DFT results

| formula | symmetry | system | functional | remark | result |
|---|---|---|---|---|---|
| ordered Ga₀.₇₅Al₀.₂₅Sb(010) surface | Cm | film thickness 10.8 Å | PBE | doubtful: it includes the strain energy of another functional's geometry | surface energy σ 0.5 J m-2 |
| Ga₂AlAs₃ | Imm2 | Bi on the As site (next to 1 Al and 3 Ga), (001)-oriented, in-plane biaxial strain of +0.75%, 1 of 15 sites doped | PBEsol | - | energy of substitution 1.1 eV |
| NiCo₂SiGe(112̄0) surface | P3m1 | film thickness 7.6 Å | PBEsol | - | density of states N(E) averaged over approximately E_F ± 0.2 eV 1.015 states/eV per atom |
| CaTe₂ | Pa3̄ | As on the Te site, 1-in-16 replacement | PBE | - | cell spin magnetic moment 1 Bohr magnetons; largest on-site spin moment 0.596 Bohr magnetons |
| C11b Cr₂Al | I4/mmm | Pb on the Al site, 1-in-9 replacement | LDA | doubtful: it includes the strain energy of another functional's geometry | energy of substitution 2.4 eV |
| LaSi₂TaO₈ | I4̄m2 | Sb on the Si site (site 1 of 2), 16.7% Sb doping | PBEsol | doubtful | cell spin magnetic moment 0.111 Bohr magnetons; largest on-site spin moment 0.014 Bohr magnetons |
| HfTiH4 | R-3m | - | PET-MAD-S 1.6 (machine-learned potential) | - | softest optical mode frequency at q = 0 (negative if unstable) 146.7 cm⁻¹ |
| CsK3F4 | Pm-3m | - | r²SCAN | - | maximum zone-centre vibrational frequency of the computational cell 250.3 cm⁻¹; ΔH_mix relative to CsF (Fm3̄m) and KF (Fm3̄m) 57.32 meV atom⁻¹ |
| ordered Hf₀.₅Ti₀.₅Ge₀.₅Si₀.₅O₄ | Pm | - | BLYP | - | effective mass of electrons 1.05 mₑ |
| MoRuSi(110) surface | F4̄3m | film thickness 6.1 Å | LDA | - | density of states N(E) averaged over approximately E_F ± 0.2 eV 0.955 states/eV per atom |
| ordered SrSe₀.₅S₀.₅ | P4/mmm | - | MS2 | - | volume 29 Å³/atom |
| CuPt-ordered In₀.₅Al₀.₅P(112̄0) surface | - | film thickness 8.0 Å | HSE06@PBE | - | ionisation energy 5.9 eV |
| TiMo₂TaS₈ | Pmm2 | neutral S on the Mo site (site 1 of 2), relative to the pure elements, supercell of 24 atoms | r2SCAN+D3(BJ) | - | E_f 4.5 eV |
| δ-tungsten mononitride(112̄0) surface | P6̄m2 | film thickness 5.7 Å | r²SCAN | - | surface energy σ 1.8 J m-2 |
| SnGeSTe | Cm | (010) surface, 8.4 Å film | PBE | - | surface energy σ 0.2 J m-2 |
| ordered In₀.₂₅Al₀.₇₅N | P3m1 | neutral Al vacancy (site 2 of 3), calculated in a cell of 32 atoms | PBEsol | - | mean outward displacement of first-shell atoms from the defect site 0.215 Å; maximum displacement of a host atom from its unrelaxed position 0.223 Å |